Simulation summary

Compound & Space group & Case & Theory & Result \\
\hline
ScAlSb$_{2}$(11$\bar{2}$0) & No. 160 & thickness t = 8.9 Å & PBE & nearest-neighbor distance averaged over all atoms 2.759 Å; z$_{max}$ − z$_{min}$ of the slab's atomic positions 7.221 Å; minimum atomic pair distance r$_{min}$ 2.653 Å \\
dhcp Pd(0001) & - & thickness t = 15.8 Å & PBEsol & nearest-neighbor distance averaged over all atoms 2.733 Å; z$_{max}$ − z$_{min}$ of the slab's atomic positions 13.49 Å; minimum atomic pair distance r$_{min}$ 2.733 Å \\
Ge$_{2}$SSe & No. 26 & freestanding sheet, number of layers: 4 & rev-vdW-DF2 & nearest-neighbor distance averaged over all atoms 2.487 Å; thickness d from the bottommost to the topmost atom 18.78 Å; mean spacing of neighbouring layers 5.387 Å \\
Ir2Co & Immm & (100) surface, 6.7 Å film & PBEsol & nearest-neighbor distance averaged over all atoms 2.518 Å; z$_{max}$ − z$_{min}$ of the slab's atomic positions 5.099 Å; minimum atomic pair distance r$_{min}$ 2.486 Å \\
Ru(1 1 1) & No. 225 & thickness t = 8.7 Å & PBEsol & nearest-neighbor distance averaged over all atoms 2.587 Å; z$_{max}$ − z$_{min}$ of the slab's atomic positions 6.381 Å; minimum atomic pair distance r$_{min}$ 2.587 Å \\
TiWCN(11$\bar{2}$0) & No. 156 & thickness t = 5.7 Å & LDA & nearest-neighbor distance averaged over all atoms 2.021 Å; z$_{max}$ − z$_{min}$ of the slab's atomic positions 4.159 Å; minimum atomic pair distance r$_{min}$ 1.927 Å \\
NbWS$_{2}$Se$_{2}$ & No. 8 & freestanding sheet, number of layers: 3 & PBE+D3(BJ) & nearest-neighbor distance averaged over all atoms 2.462 Å; thickness d from the bottommost to the topmost atom 15.38 Å; mean spacing of neighbouring layers 6.044 Å \\
beta-tin Si(0 0 1) & - & thickness t = 4.6 Å & PBEsol & nearest-neighbor distance averaged over all atoms 2.406 Å; z$_{max}$ − z$_{min}$ of the slab's atomic positions 2.774 Å; minimum atomic pair distance r$_{min}$ 2.372 Å \\